## NbI3BrCl in P-1, triclinic
r²SCAN+rVV10 results
formation energy per atom: -0.83 eV atom⁻¹

## VFe3Ni12 in P4/mmm, tetragonal
r²SCAN results
formation energy per atom: -0.14 eV atom⁻¹

## NaLiMnSe3 in P21/m, monoclinic
r²SCAN results
formation energy per atom: -0.96 eV atom⁻¹

## TaMo2B4 in Immm, orthorhombic
r²SCAN results
formation energy per atom: -0.60 eV atom⁻¹

## V7Zn in R-3m, rhombohedral
r²SCAN results
formation energy per atom: 0.00 eV atom⁻¹

## IrCu2Zn5 in I4/mmm, tetragonal
r²SCAN results
formation energy per atom: -0.18 eV atom⁻¹

## gadolinium oxycyanamide in P-3m1, trigonal
r²SCAN results
formation energy per atom: -2.32 eV atom⁻¹

## Ba2LaAg3O6 in P4/mmm
r²SCAN results
formation energy per atom: -1.80 eV atom⁻¹